Simulation summary

Formula, Space group, Method, Result
Br2Co2SeTe, Pmm2, HSE06, calculated band gap 0.0 eV
Ag4Au4Ba3, Immm, r2SCAN, calculated band gap 0.0 eV
InLa2Zn, P4/mmm, r2SCAN, width of hyperbolic range 0.00 eV; mean interband ε2 from 800 to 2500 nm 33
FeV2, I4/mmm, r2SCAN, nearest neighbours (V–Fe) 2.54 Å
Ir2PY, I41/amd, r2SCAN, mean interband ε2 from 800 to 2500 nm 25
CaMgSc2Zn4, R-3m, r2SCAN, quadrupole coupling size (Sc) 2.77 MHz; highest NQR line (Sc) 0.594 MHz; field gradient Vzz (Mg) 0.13 ×10²¹ V/m²; field gradient's asymmetry (Mg) 0.00; quadrupole coupling size (Mg) 0.616 MHz; highest NQR line (Mg) 0.185 MHz
Mn2Na2S3, C2/c, r2SCAN, distance to the next valence band of its spin 0.00 eV
LaSr3, P-6m2, r2SCAN, net moment 0.2 μB/atom
Ca3Pd8Sb, R3m, r2SCAN, absorption of a small sphere in water (400 to 700 nm) 18 μm²/μm³; absorption of a small sphere in water (700 to 1350 nm) 5.5 μm²/μm³
Ag3Zn8, C2/m, r2SCAN, permittivity at 633 nm (ε1) -24; permittivity at 633 nm (ε2) 22
C12H19BO3, P-1, r2SCAN+rVV10 shifted to the HSE06 gap, refractive index at long wavelengths 1.67; electronic permittivity 2.80; refractive index at 589 nm 1.71; birefringence at long wavelengths 0.250; birefringence at 589 nm 0.285; Abbe number 29
BiI6InTl2, R3, r2SCAN+rVV10, energy of formation -0.6 eV/atom
CaNi2Sn, P63/mmc, r2SCAN, wavelength (dip in reflectance) 580 nm; reflectance (dip in reflectance) 42 %
HgNa6Te4, Imm2, r2SCAN+rVV10, mean Bader basin volume (Na) 10.8 Å³; mean Bader basin volume (Hg) 31.3 Å³; mean Bader basin volume (Te) 58.0 Å³
TiV6Mo5, Cmmm, r2SCAN, mean Bader charge (Ti) 1.02 e; mean Bader charge (V) 0.52 e; mean Bader charge (Mo) -0.82 e
As4Ce3Cu4O2, I4/mmm, r2SCAN, net moment 0.0 μB/atom